Within anisotropic Eliashberg theory in r²SCAN, Sc6Se2S (space group P21/c) is found to have a r2SCAN superconducting critical temperature from the anisotropic Eliashberg equations of 0.0 K.